DFT results

Formula & Space group & Case & expt. & Method & Result \\
\hline
NaSc2B2O2 & R-3m & (0001) surface & - & DFT (r2SCAN) & work function 2.6 eV \\
NbO12Ta2Y3 & C2/c, #15 & - & - & DFT (r2SCAN) & calculated band gap 4.2 eV \\
CoO8Ta2Ti & Immm, #71 & - & - & r2SCAN+U & formation energy -2.9 eV per atom \\
Ba3Nb4O18Pb3Ti & R3m, #160 & - & - & hybrid DFT (HSE06) & calculated band gap 3.7 eV \\
F4MgZn & Cmmm, #65 & temperature: 300 & - & hybrid DFT (HSE06) & lattice thermal conductivity along c at 300 K by the Boltzmann equation in HSE06 12.83 W/(m K) \\
C4NNb4Sc & I4/mmm, #139 & - & - & DFT (PBEsol) & bulk modulus 296 GPa \\
(010) BO3Sc surface & P21/c, #14 & - & - & DFT (r2SCAN) & ionization energy 7.1 eV \\
As2Te2W & R3m, #160 & - & - & r2SCAN+rVV10 & formation energy 0.0 eV per atom \\
Ca2O18RaSn3Te3 & P312, #149 & temperature: 300 & - & Boltzmann equation in r2SCAN & mean lattice thermal conductivity at 300 K by the Boltzmann equation in r2SCAN 5.31 W/(m K); lattice thermal conductivity in r2SCAN at 300 K in the worst direction 2.21 W/(m K); ratio of the lattice thermal conductivity in r2SCAN at 300 K in the best direction to that in the worst 3.1; mean width of the phonons, as a share of their frequency, in r2SCAN at 300 K 1.0 %; share of the lattice thermal conductivity that is tunnelling between modes at 300 K by the Boltzmann equation in r2SCAN 5.11 % \\
Ca4I4O8Si2SnSr & P1, #1 & - & - & DFT (r2SCAN) & volume 22 Å³ per atom \\
Bi2O3 & C2/c & - & Bi2O3 (phase not stated): band gap = 2.8 eV (300 K, direct) & r2SCANh & calculated band gap 3.5 eV \\
ScGe2 & Cmcm & (151) surface & - & DFT (r2SCAN) & work function 3.6 eV \\
Sc4HfN5 & I4/m & - & - & DFT (r2SCAN) & phonon-limited resistivity at 300 K along the best direction in r2SCAN 10.72 μΩ cm; ratio of the highest to the lowest resistivity by direction in r2SCAN 1.04; phonon-limited resistivity at 77 K by Ziman's formula in r2SCAN 0.39 μΩ cm; rise of the phonon-limited resistivity with temperature at 300 K in r2SCAN 0.538 % per K; Drude lifetime of the electrons at 300 K 21.1 fs; plasma energy in r2SCAN 4.59 eV \\
Ti3Nb2C3N2 & R-3m & - & - & PBEsol with the coupling to phonons & Sommerfeld coefficient γ 14.02 mJ/(mol K²) \\
Er5Si3 & P63/mcm, #193 & - & - & r2SCAN+rVV10 & highest plasma frequency 1.95 eV; ratio of the highest to the middle plasma frequency 1.0 \\
(31-1) Al2Cu8Si surface & C2/m, #12 & - & - & DFT (r2SCAN) & surface energy 1.6 J/m² \\
As4LiMgY3 & R3m, #160 & - & - & r2SCAN+rVV10 & magnetic moment 0.0 μB per atom \\
Cu2MoO4 & P2/c, #13 & temperature: 300 & - & derived from AMSET without the carriers' screening of phonons (r2SCAN's bands fitted to HSE06's, with spin-orbit coupling), and from the phonons' Boltzmann equation (r2SCAN+U) & peak figure of merit with electrons at 900 K for the lattice scaled from 300 K 0.55 \\
Bi2CaO6 & P-31m, #162 & - & - & phonons at Γ and the response to a field (r2SCAN) & static permittivity, as AMSET was given it 11.2; polar phonon's effective energy 54 meV \\
(101) CdS4SnZr surface & Imma, #74 & - & - & r2SCAN+rVV10 & ionization energy 4.2 eV \\
AsLiMg2S4Sc2 & C2/m, #12 & - & - & TASK & calculated excess of the least direct gap over the band gap in TASK 0.19 eV \\
ScAlO3 & P63/mmc & (10-10) surface & - & DFT (r2SCAN) & ionization energy 5.8 eV \\
CuO & I41/acd, #142 & - & CuO (C2/c): formation enthalpy = -0.80764 eV/atom (298 K) & r2SCAN+U & formation energy -0.8 eV per atom \\
Mg2Hg & P6222 & (0001) surface & - & DFT (r2SCAN) & work function 3.9 eV \\